Calculated properties

F at the Σ13 (510)[001] symmetric tilt grain boundary in bcc Mo, one segregated atom for every 0.76 nm² of boundary
functional: r2SCAN
remark: only its sign was checked against measurements
Rice-Wang change in the work of separation per solute atom (negative if embrittling) (solute at its most stable site on either fracture surface): -2.81 eV
change in the work of separation per area (solute at its most stable site on either fracture surface): -0.59 J/m²

N at the Σ13 (510)[001] symmetric tilt grain boundary in fcc Cu, one solute atom per 0.98 nm²
functional: r2SCAN
remark: only its sign was checked against measurements
Rice-Wang change in the work of separation per solute atom (negative if embrittling) (solute left where the cleavage finds it): -0.46 eV
change in the work of separation per area (solute left where the cleavage finds it): -0.08 J/m²